Mg$_4$FeO$_5$ (space group P$\bar{1}$) | r2SCAN+U | volume: 9.5 Å³/atom
BaCa2Au2 (space group I4/mmm) | r2SCAN | permittivity at 633 nm (ε1): -11 | permittivity at 633 nm (ε2): 7.9
CsBiVI$_6$ (space group P312) | r2SCAN+U+rVV10 | formation energy: -0.84 eV/atom
K4VCl6 (space group P4/mnc) | r2SCAN+U+rVV10 shifted to the HSE06 gap | refractive index at 589 nm (across c): 1.65 | refractive index at 589 nm (along c): 1.66
CaHI$_2$ (space group C2/m) | r2SCAN+rVV10 | nearest neighbours (H–H): 0.74 Å | nearest neighbours (H–I): 3.04 Å | nearest neighbours (Ca–I): 3.13 Å
SrY$_2$S$_4$ (space group Pnma) | r2SCAN | electron mass (along b): 0.34 m_e | electron mass (along c): 0.72 m_e | electron mass (along a): 1.2 m_e
TlCaLaCl$_6$ (space group P$\bar{3}$1c) | r2SCAN+rVV10 | volume: 32.6 Å³/atom
BaMn$_2$FeSi$_2$O$_9$ (space group C2) | r2SCAN+U | electron effective mass: 4.50 m_e